DFT results

compound; symmetry; case; functional; remark; static dielectric constant
ordered Sn0.5Ge0.5C; Cmmm; -; BLYP; doubtful; 12.7
Ca2SF2; P-3m1; [0001], [1-100] shear strain component = +3%; DFT (PBEsol); -; 9.5
Mg2ScNbO6; R3; -; DFT (PBEsol); -; 20.7
Cd2Mg3ZnSe6; P1; -; DFT (r2SCAN); -; 8.1
LaBiO2Te; I4mm; -; DFT (PBEsol); doubtful; 58.1
AuPS2; Pm; -; r2SCAN+D4; doubtful; 8.6
BaRaCaSO6; F-43m; -; DFT (PBEsol); -; 17.1
Be2Sn2PAs3; C2; -; DFT (PBEsol); doubtful; 14.9
LaBiO2Se; P21/m; under uniaxial strain of +1.5% in the [001] direction; DFT (PBEsol); -; 30.4
ScIn2AlN4; R-3m; -; DFT (PBEsol); -; 38.1
Ca3MgF8; Immm; -; DFT (PBEsol); -; 6.8
CaHP; Pnma; -; r2SCAN+D4; doubtful; 13.0